GaP, complex formed by Cd replacing Ga and Zn replacing Ga, charge -1, spin 1/2, about Cs symmetry, nucleus: P with 3 Ga at 2.34 to 2.36 Å and 1 Zn at 2.39 Å, 3.69 Å from the atom with the most spin by r²SCAN on HSE06 geometries -> N↑ − N↓ in the atom's Voronoi cell 0.109 electrons
3C-SiC, complex formed by B replacing C and B replacing C, 3C polytype, charge +1, spin 1/2, about Cs symmetry, nucleus: Si with 3 C at 1.88 to 1.89 Å and 1 B at 1.96 Å, 1.96 Å from the atom with the most spin, mean of 2 alike by PBEsol on HSE06 geometries (remark: probably depends on the cell's size) -> N↑ − N↓ in the atom's Voronoi cell 0.015 electrons